According to r²SCAN, the (1 0 0) face of praseodymium copper silicide Pr2CuSi2 (space group C2/m) has a surface formation energy of 1.11 J m-2.

According to r²SCAN, the (0 2 1) face of Nd-Pt-Sn compound Nd2Pt3Sn5 (space group Cmc2_1) has a surface formation energy of 0.92 J m-2.

According to r²SCAN, the (1 0 1) face of BBaBiS4 (space group P-1) has a surface formation energy of 0.21 J m-2.

According to r²SCAN, the (1 5 0) face of barium cadmium arsenide Ba2CdAs2 (space group Cmc2_1) has a surface formation energy of 0.61 J m-2.

At the r²SCAN level, the (0 0 1) face of niobium nickel silicide Nb4NiSi (space group P4/mcc) (treated as non-magnetic) shows a surface formation energy of 2.68 J m-2.

According to r²SCAN, the (311) surface of UNi4Pt (space group F-43m) has a surface formation energy of 2.21 J m-2.

At the r²SCAN level, the (0 1 2) face of lanthanum gallium telluride LaGaTe2 (space group P2_1/m) shows a surface formation energy of 0.43 J m-2.

At the r²SCAN level, the (1 0 1) face of iron iridium silicide Fe5IrSi2 (space group P-4m2) shows a surface formation energy of 2.17 J m-2.

At the r²SCAN level, the (110) surface of Nb3Ni (space group Pm-3n) (no spin) shows a surface formation energy of 2.63 J m-2.

At the r2SCAN+rVV10 level, the (1 0 0) face of SbSeSn (space group C2/m) shows a surface formation energy of 0.20 J m-2.

At the r²SCAN level, the (10-10) face of barium niobium oxide Ba4Nb2O9 (space group P6_3/m) shows a surface formation energy of 0.84 J m-2.

According to r²SCAN, the (0 0 1) face of Fe-Co compound Fe8Co (space group I4/mmm) has a surface formation energy of 2.52 J m-2.